{"compound": "Cd2HgSe2Te", "space_group": "P3m1, trigonal", "system": "(11-20) slab, 6.6 Å film", "method": "HSE", "electron affinity [eV]": 3.84}
{"compound": "Co2Ni3As2", "system": "(010)-oriented film, about 11 Å thick (on the ordered crystal's own axes)", "method": "PBEsol+DMFT", "highest long-lived on-site d-electron moment in the paramagnetic (PM) phase [Bohr magnetons]": 1.167, "largest instantaneous d-shell moment m_inst [Bohr magnetons]": 1.654, "mass enhancement m*/m": 2.683}